MnRhVSe4 (P1) was studied in DFT-r2SCAN, where its shear modulus G equals 33.8 GPa, its E equals 86.1 GPa, its Poisson coefficient equals 0.27, its theoretical density equals 6.26 g/cm3, its modulus of hydrostatic compression equals 61.8 GPa and its Ranganathan–Ostoja-Starzewski anisotropy index equals 0.50.
Within r²SCAN+U shifted to the HSE06 gap, Ba2FeWO6 (R-3m) is found to have an ordinary-ray index of refraction at a wavelength of 589 nm of 2.31 and a refractive index along the c axis at 589 nm of 2.52.
In2Se5 (I4/m) was studied in r²SCAN+rVV10, where its energy above hull (E_hull) equals 43 meV per atom, its cohesive energy (E_coh) equals 3.12 eV per atom and its theoretical density equals 5.49 g/cm3.
Within DFT-r2SCAN, MnFe5 (Cm) is found to have a manganese 3d occupation number per atom of 5.8, an E_F-referenced center of mass of the occupied Mn 3d partial DOS of -2.38 eV, an iron 3d occupation number per atom of 6.7 and an E_F-referenced center of mass of the occupied Fe 3d partial DOS of -2.70 eV.